Calculated properties

diffusion of the pair of substitutional Ti and a vacancy on Si sites along the (112)[1-10] symmetric tilt grain boundary in C11b WSi2
functional: RPBE
remark: not checked against measurements; may depend on the cell's width
migration energy barrier in the [1-10] direction: 2.44 eV
lowest-direction migration energy relative to bulk: 1.26 eV
migration barrier in the easiest direction minus the bulk's, plus the segregation energy: -0.66 eV